FeIr2Ge (Fm-3m); PBEsol; enthalpy of formation: 0.0 eV atom⁻¹
WInOBr4 (C2/m); optB88-vdW (remark: doubtful: it includes the strain energy of another functional's geometry); enthalpy of formation: -1.3 eV atom⁻¹
Na1 O9 Pb3 Ta2 (P-3m1); MACE-MPA-0 (machine-learned potential); enthalpy of formation: -2.1 eV atom⁻¹
BaSrZr2O6 (Pmma), Pmma order with 33% unlike pairs; LAK (remark: doubtful: it includes the strain energy of another functional's geometry); enthalpy of formation: -3.6 eV atom⁻¹
LaY3Si4 (Cm), Cm order with 39% unlike pairs; r2SCAN; enthalpy of formation: -0.8 eV atom⁻¹
Ge7 S1 Se5 Te1 (R3m); PET-OMAD-S (machine-learned potential); enthalpy of formation: -0.2 eV atom⁻¹
Ge2 Mg1 Pd1 Pt1 (I-4m2); HSE06; enthalpy of formation: -0.5 eV atom⁻¹
Ge1 Li2 Te4 Zn1 (I-42m); SevenNet-l3i5 (machine-learned potential); enthalpy of formation: -0.5 eV atom⁻¹
Y8FeSb3Te4 (R-3m); GAM (remark: doubtful: it includes the strain energy of another functional's geometry); enthalpy of formation: -0.5 eV atom⁻¹
Be1 Cd1 Se2 (I-42d); r2SCAN; enthalpy of formation: -0.8 eV atom⁻¹
In2 Ni3 (Fddd); AM05 (remark: doubtful: it includes the strain energy of another functional's geometry); enthalpy of formation: 0.1 eV atom⁻¹
La2CuIrAs2O2 (P-4m2); MACE-MPA-0 (machine-learned potential); enthalpy of formation: -1.8 eV atom⁻¹